Computed values

formula  symmetry  system  method  remark  top zone-centre optical mode [cm-1]
AuBa2O4  I4/mmm  -  SevenNet-l3i5 (machine-learned potential)  without LO-TO splitting  450
Cu5Pd3  Cmmm  -  MEAM (force field)  without LO-TO splitting  208
Hf2Pb2CGe3  Pmm2  -  PBEsol  without LO-TO splitting  595
AlNi7  I4/mmm  (100) biaxial strain, ε = -0.75%  PET-OMat-S (machine-learned potential)  without LO-TO splitting  336
AgAs2In3S2  P-4m2  at a pressure of 3 GPa  PBEsol  without LO-TO splitting  299
C2SiTi  R3m  (0001)-plane biaxial strain: +2%, cell clamped out of plane  PBEsol  without LO-TO splitting  779
AuInSn  F-43m  -  LDA  without LO-TO splitting  120
Ge6PbSi  P3m1  -  r2SCAN  without LO-TO splitting  361
GaPSSe3  P1  with the lattice vectors of GaAsSSe3  PBE0  without LO-TO splitting  516
GaHf4Si  I422  -  PBEsol  without LO-TO splitting  315
AlAuRh2  P4/mmm  -  PBEsol  without LO-TO splitting  253
BeHgZn2S4  I-42m  -  r2SCAN+D3(BJ)  without LO-TO splitting  548
CoMn3  Pm-3m  -  MEAM (force field)  without LO-TO splitting  216
Bi2Ga3InP2  Pm  -  PET-OMat-S (machine-learned potential)  without LO-TO splitting  305
CaGaIr2Y  Imm2  -  HSE06  without LO-TO splitting  235
Ba2BeN2  I4/mmm  +1.5% [100] uniaxial strain  r2SCAN  without LO-TO splitting  1190